1. transition state of the gas-phase ligand exchange CrO2Cl2 + Al(N(CH3)2)3 → CrO2(N(CH3)2)Cl + Al(N(CH3)2)2Cl, singlet path: ωB97X-D3(BJ) magnitude of the imaginary frequency 46 cm-1, total Hirshfeld charge on the first reactant's atoms 0.09 e
2. the transition state of the gas-phase oxidative addition Rh(Me-amd)(CO)2 + PH3 → RhH(Me-amd)(PH2)(CO)2, singlet path; Me-amd: N,N'-dimethylacetamidinate: ωB97X-D3(BJ) magnitude of the imaginary frequency 133 cm-1, total Hirshfeld charge on the first reactant's atoms 0.05 e
3. transition state for the gas-phase protolysis reaction BCl3 + HBr → BBrCl2 + HCl, singlet path: ωB97X-D3(BJ) magnitude of the imaginary frequency 902 cm-1, total Hirshfeld charge on the first reactant's atoms -0.11 e
4. transition state of the gas-phase reaction MoCp2 + SiF(OH)(OSiH3)2 → MoH(OSiF(OSiH3)2)Cp2, singlet path; second reactant: a molecular model of a silanol beside a fluoride; surface modeled: silica: ωB97X-D3(BJ) magnitude of the imaginary frequency 1227 cm-1, total Hirshfeld charge on the first reactant's atoms 0.19 e
5. transition state of the gas-phase protolysis Pt(MeCp)(CH3)3 + HBr → Pt(MeCp)(CH3)2Br + CH4, singlet path, step 1 of 2: ωB97X-D3(BJ) magnitude of the imaginary frequency 858 cm-1, Pt-H distance (additional bond between the two reactants) 1.90 Å, Pt-H Mayer bond order (additional bond between the two reactants) 0.17, total Hirshfeld charge on the first reactant's atoms 0.43 e
6. transition state of the gas-phase protolysis SiH3N(CH3)2 + HN(CH3)2 → SiH2(N(CH3)2)2 + H2, singlet path: ωB97X-D3(BJ) magnitude of the imaginary frequency 1413 cm-1, Si-H distance (additional bond between the two reactants) 1.95 Å, Si-H Mayer bond order (additional bond between the two reactants) 0.16, total Hirshfeld charge on the first reactant's atoms -0.15 e
7. transition state for the gas-phase protolysis reaction Hf(CH3O)4 + CH3SH → Hf(CH3O)3(CH3S) + CH3OH, singlet path: ωB97X-D3(BJ) magnitude of the imaginary frequency 960 cm-1, total Hirshfeld charge on the first reactant's atoms 0.01 e
8. transition state of the gas-phase silylation Ir(hfac)(CO)2 + SiH4 → Ir(SiH3)(CO)2 + Hhfac, singlet path, step 2 of 2; Hhfac: hexafluoroacetylacetone (enol), hfac: hexafluoroacetylacetonate: ωB97X-D3(BJ) magnitude of the imaginary frequency 79 cm-1, Ir-H distance (additional bond between the two reactants) 1.59 Å, Ir-H Mayer bond order (additional bond between the two reactants) 0.81, total Hirshfeld charge on the first reactant's atoms 0.02 e
9. transition state of the gas-phase ligand exchange Al(CH3)2Cl + Si(CH3)3(N(CH3)2) → Al(N(CH3)2)(CH3)Cl + Si(CH3)4, singlet path: ωB97X-D3(BJ) magnitude of the imaginary frequency 208 cm-1, Al-Si distance (additional bond between the two reactants) 2.77 Å, Al-Si Mayer bond order (additional bond between the two reactants) 0.15, total Hirshfeld charge on the first reactant's atoms -0.07 e
10. transition state of the gas-phase protolysis Pt(CH3)3Cp + HCOOH → Pt(HCOO)(CH3)3 + CpH, singlet path: ωB97X-D3(BJ) magnitude of the imaginary frequency 1526 cm-1, total Hirshfeld charge on the first reactant's atoms 0.13 e
11. the transition state of the gas-phase oxidative addition PtCl2(CO)2 + Cl2 → PtCl4(CO)2, singlet path: ωB97X-D3(BJ) (remark: spin-contaminated) magnitude of the imaginary frequency 664 cm-1, total Hirshfeld charge on the first reactant's atoms 0.08 e, magnitude of the net spin population on the first reactant's atoms 0.35
12. the transition state of the gas-phase ligand exchange AlH(CH3)2 + GeH4 → AlH2(CH3) + GeH3CH3, singlet path: ωB97X-D3(BJ) magnitude of the imaginary frequency 393 cm-1, Al-Ge distance (additional bond between the two reactants) 2.70 Å, Al-Ge Mayer bond order (additional bond between the two reactants) 0.30, total Hirshfeld charge on the first reactant's atoms -0.04 e
13. first transition state in the aqueous cleavage of the Ga-O bond of Ga(OH)2(H2O)-OZn(OH)(H2O)2 (a cluster model of an oxide of In, Ga, Zn or Sn, such as IGZO or ITO) by H2O2 (keeping its O-O bond), 3 further explicit waters, etchant at 1 mol/L, a path on which the metal first binds the new group; at this point: Ga-O forms and H transfer: B3LYP-D4/C-PCM magnitude of the imaginary frequency 220 cm-1
14. transition state of the gas-phase oxygen transfer Cu(hfac) + N2O → CuO(hfac) + N2, triplet path, step 2 of 2; hfac: hexafluoroacetylacetonate: ωB97X-D3(BJ) magnitude of the imaginary frequency 612 cm-1, Cu-N distance (additional bond between the two reactants) 2.46 Å, Cu-N Mayer bond order (additional bond between the two reactants) 0.16, total Hirshfeld charge on the first reactant's atoms 0.36 e, net spin population on the first reactant's atoms 0.88
15. the transition state of the gas-phase ligand exchange TaH3Cp2 + Zn(C2H5)2 → TaH2(C2H5)Cp2 + ZnH(C2H5), singlet path: ωB97X-D3(BJ) magnitude of the imaginary frequency 64 cm-1, Ta-Zn distance (additional bond between the two reactants) 2.68 Å, Ta-Zn Mayer bond order (additional bond between the two reactants) 0.31, H-Zn distance (additional bond between the two reactants) 1.75 Å, H-Zn Mayer bond order (additional bond between the two reactants) 0.45, total Hirshfeld charge on the first reactant's atoms 0.00 e